DFT results

We ran SevenNet-0 (machine-learned potential) on ordered GaP₀.₅As₀.₅ (11-20) (space group P3m1) (3.9 Å film) and found that its surface energy per unit area is 0.48 J/m2.

We ran GGA-PBEsol on ordered Cd₀.₅Zn₀.₅O (010) (space group Pmc2₁) (18.0 Å film) and found that its surface energy per unit area is 0.86 J/m2.